HSE06 predicts that an O vacancy near the interface of amorphous HfO2 on amorphous InGaZnO4 (0.7 Å into the amorphous HfO2 from interface 2, at a site bonded to 2 Hf + 1 Zn, Fermi level at the VBM of amorphous InGaZnO4, against O2 molecules) (remark: one site in one model; a lower structure may be missing; not checked against measurements) has an E^f (q = +2) of -2.49 eV.